Computed values

## scandium monosilicide(110) surface in Cmcm, outer planes as cut: Si/Sc/Sc/Si at depths of 0.0/1.0/2.1/3.1 Å, axes: 4.0 × 9.9 × 3.7 Å
rev-vdW-DF2 results
remark: not checked against measurements
surface energy: 2.36 J/m²

## Ti(NMe2)4 adsorbed on bare InP(110), coverage 0.68 per nm², intact
ωB97M-V//r2SCAN+rVV10 results
remark: the same calculation in r2SCAN+rVV10 missed its lab check
adsorption energy (negative if bound): -1.70 eV

## Ta2AlC in P63/mmc, H trapped at a vacancy of Ta, H next to 1 Al and 2 Ta
DFT (r2SCAN) results
remark: rough, from a coarse k-mesh
relaxation volume: -1.7 Å³

## sulfur replacing ruthenium at a Σ5 (310)[001] symmetrical tilt boundary in CsCl-structured RuAl, 1.18 solute atoms/nm²
LAK + Landauer transport results
remark: the same calculation in r2SCAN missed its lab check on pure metals' clean boundaries; may not be converged
specific resistance added to the clean boundary's: -0.25 fΩ m²
specific resistance: 2.32 fΩ m²
mean electron reflection probability: 75.1 %
Landauer conductance per area: 0.3237 ×10¹⁵ S/m²

## (301) twin GB in NiSi (MnP prototype)
LAK + Landauer transport results
remark: the same calculation in r2SCAN missed its lab check on pure metals' clean boundaries
specific resistance: 1.25 fΩ m²
mean electron reflection probability: 44.5 %
Landauer conductance per area: 0.3564 ×10¹⁵ S/m²

## [VOF2(H2O)3] in aqueous solution, distorted octahedral, S = 1/2
B3LYP-D4/C-PCM with no outer waters results
highest harmonic wavenumber: 3846 cm-1

## product complex of the gas-phase ligand exchange Rh(acac)(cod) + Zn(C2H5)2 → Rh(C2H5)(cod) + Zn(C2H5)(acac), singlet; acac: acetylacetonate, cod: 1,5-cyclooctadiene
PBE0-D3(BJ)//ωB97X-D3(BJ) results
remark: not checked against measurements
enthalpy at 298 K relative to the separated reactants: -74.4 kJ/mol

## gaseous FeOF2, name: difluorooxoiron
ωB97M-V//ωB97X-D3(BJ) results
remark: not checked against measurements; a ground state's spin is unsure; spin-contaminated
adiabatic ionization energy: 11.72 eV

## 0.25 ML O(fcc)/Ir(111)-(2×2), C atom (in C5MoO5; bonded to O and Mo; C-O 1.13 Å, C-Mo 2.08 Å) of reacted Mo(CO)6 (split into C5MoO5 (on Ir and O) and CO (on Ir)), coverage 0.98 × 10¹⁴ cm⁻²
r2SCAN+rVV10 results
remark: other products may be lower
height above the adsorbate-free surface's top heavy atom: 3.3 Å

## gas-phase DI channel e⁻ + Si2Br6 → 2e⁻ + SiBr3SiBr2⁺ + Br, parent molecule: hexabromodisilane
PBE0-D3(BJ)//ωB97X-D3(BJ) results
remark: not checked against measurements
thermochemical threshold energy at 0 K: 11.10 eV

## neutral Ne atom interacting with a neutral Nb atom in vacuum, lowest electronic state found, unrestricted calculation
scalar-relativistic ωB97M-V results
remark: unlike r2SCAN's
net number of unpaired spins (1.4 Å apart): 3
net number of unpaired spins (1.5 Å apart): 3
net number of unpaired spins (1.6 Å apart): 3

## bare, unpassivated (001) surface of the C54 polymorph of TiSi2, Al atom (in AlCl3; bonded to 3 Cl, and to 2 Si and 2 Ti of the surface) of reacted AlCl3 (inserted into a surface bond), coverage 0.64 × 10¹⁴ cm⁻²
r2SCAN ΔSCF on r2SCAN+rVV10 geometries results
remark: its lab check passed, but had no case like this; the thin slab distorts; the surface is metastable, as it has a lower form; its calibration, in a metal, may not carry over; other products may be lower
core-level Al 2p3/2 binding energy (from the Fermi level, calibrated to one measured line): 74.47 eV